formula; space group; system; theory; remark; result
NaBaSrO₆I; F4̄3m; -; LDA; doubtful: the cell and its end members may not have kept one structure; ΔE_mix vs. Fm3̄m NaBa₂O₆I and Fm3̄m NaSr₂O₆I 5.973 meV/atom
LaPtAlSi₂; I4mm; (100)-oriented surface, 6.5 Å thick layer; PBEsol; -; WF 4.02 eV